First-principles data

DFT (PBEsol) gives Mg5CdO6 (space group P-6m2) a cell volume per atom of 12.0 A^3/atom.
r2SCAN meta-GGA gives ordered Ga0.5Al0.5P (space group R3m) (-0.75% (0001) biaxial strain) a cell volume per atom of 20.1 A^3/atom.